{"compound": "Mo7Ag", "space_group": "P4/mmm", "system": "neutral Mo-on-Ag antisite, 32-atom cell", "method": "GGA-PBEsol", "near-Fermi-level density of states (DOS, window half-width ≈ 0.4 eV) [states/eV per atom]": 0.768}
{"compound": "Sc₄PSe₂S", "space_group": "P2/m, No. 10", "method": "HISS", "near-Fermi-level density of states (DOS, window half-width ≈ 0.4 eV) [states/eV per atom]": 0.347}
{"compound": "Ir₁₀CoAu", "space_group": "C2/m, No. 12", "method": "vdW-DF-C09", "near-Fermi-level density of states (DOS, window half-width ≈ 0.4 eV) [states/eV per atom]": 1.222}
{"compound": "Zn₇Al", "space_group": "Fm-3m, No. 225", "method": "LDA (VWN)", "near-Fermi-level density of states (DOS, window half-width ≈ 0.4 eV) [states/eV per atom]": 0.308}